Calculated properties

Task: estimate the HSE result for RhCuF6 (space group Cm).
Answer: max. atomic spin moment ms 1.183 μB

Task: estimate the r2SCANh result for F3H6O3V (space group R3m) (under 3 GPa).
Answer: max. atomic spin moment ms 1.867 μB

Task: estimate the B1WC result for Cl8Mn3Na2 (space group R-3m) (++− spin pattern).
Answer: max. atomic spin moment ms 4.521 μB and energy difference ΔE with respect to the FM-initialised solution -4.076 meV per Mn atom

Q: What does rVV10 give for BiCrI6 (space group C2)?
A: The max. atomic spin moment ms is 3.027 μB.

Task: estimate the r2SCAN50 result for Cl4MoOTl (space group C2) (+3% strain along [001], no Poisson relaxation).
Answer: max. atomic spin moment ms 0.947 μB

Q: What does r2SCAN0 give for Sr2CrTaO6 (space group Fm-3m) (spins alternating (111) planes)?
A: The max. atomic spin moment ms is 2.840 μB.

Task: estimate the DFT-LDA result for Fe (space group Fm-3m) (+1.5% uniaxial strain along [111]) (remark: doubtful).
Answer: max. atomic spin moment ms 0.000 μB
Experiment gives unstrained Fe (γ (fcc)) an ordered moment of 0.7 μB (for Fe, precipitates in fcc copper, 1.5-4.6 K, neutron diffraction).

Q: What does HSE give for Ca4O6Ru (space group R-3c) (-2.4% strain along [0001], no Poisson relaxation)?
A: The max. atomic spin moment ms is 1.552 μB.

Q: What does MN15 give for CrF6Ga (space group R-3)?
A: The max. atomic spin moment ms is 2.903 μB.

Q: What does GAM give for Ba2IrO6Sr (space group Fm-3m)?
A: The max. atomic spin moment ms is 1.557 μB.

Q: What does LAK give for Br6NbV (space group P-31m)?
A: The max. atomic spin moment ms is 2.443 μB.

Q: What does HSE give for Br3RbTi (space group P63/mmc) (-2.4% equibiaxial strain in (11-20)) (remark: doubtful: the k-mesh, or the interpolation on it, may be too coarse)?
A: The max. atomic spin moment ms is 0.756 μB.

Q: What does r²SCAN give for Cs2Li4O6Re (space group P-3m1) (using the Cs2Li4UO6 cell parameters) (remark: doubtful: two programs disagree under PBEsol)?
A: The max. atomic spin moment ms is 0.450 μB.

Task: estimate the GGA-PBEsol result for Pt4RuTa (space group F-43m).
Answer: max. atomic spin moment ms 1.081 μB, Voigt-Reuss-Hill Poisson ratio ν_VRH 0.309, longitudinal wave velocity of the polycrystalline aggregate 4.826 km s⁻¹, vt (polycrystal) 2.538 km s⁻¹ and θD from elastic constants 336.6 K

Q: What does r2SCAN+rVV10 give for CdFeC2O6 (space group R-3)?
A: The max. atomic spin moment ms is 3.589 μB.

Task: estimate the SOGGA result for ErRbS2 (space group R-3m) (under 2 GPa).
Answer: max. atomic spin moment ms 2.723 μB

Q: What does r2SCANh give for CuF6La (space group R-3m)?
A: The max. atomic spin moment ms is 1.213 μB.

Q: What does HSE give for F6SrV (space group R-3m) ((10-10)-layered antiferromagnetic order)?
A: The max. atomic spin moment ms is 0.957 μB.

Task: estimate the GGA-PBEsol result for Co2GdGe2 (space group I4/mmm) (shear strain of +1.5% between the [001] and [100] directions) (remark: doubtful: the result may have an error that comes from the set-up or the analysis).
Answer: max. atomic spin moment ms 7.029 μB

Q: What does HSE give for Mg4MnSTe4 (space group I-4)?
A: The max. atomic spin moment ms is 4.486 μB.

Task: estimate the BEEF-vdW result for CoTi (space group Pm-3m) (under uniaxial strain of -3.6% in the [111] direction) (remark: doubtful).
Answer: max. atomic spin moment ms 0.942 μB

Q: What does HSE give for Ba3Ni2O6 (space group I4/mmm)?
A: The max. atomic spin moment ms is 1.245 μB.

Task: estimate the DFT-LDA result for ClHoS (space group Pmmn) (under 8 GPa).
Answer: max. atomic spin moment ms 3.955 μB

Task: estimate the rev-vdW-DF2+U result for Cr5O12Y3 (space group Ia-3d).
Answer: max. atomic spin moment ms 2.943 μB